Q: What does PBEsol+D3 give for AlAuS₂ in I-42d, tetragonal?
A: The theoretical band-gap energy is 1.11 eV.

Task: estimate the DFT-r2SCAN result for C₄MoSi₃ in Cm, monoclinic.
Answer: theoretical band-gap energy 0.00 eV

Q: What does QSGW give for LiNbO₃ in P4mm, tetragonal?
A: The theoretical band-gap energy is 4.83 eV.
Measurements on LiNbO3 (trigonal, R3c) find a band gap of 4.0 eV.

Task: estimate the DFT-HSE06 result for C₄HfSiTi₂ in P3m1, trigonal (+0.8% biaxial strain in the (0001) plane).
Answer: theoretical band-gap energy 1.46 eV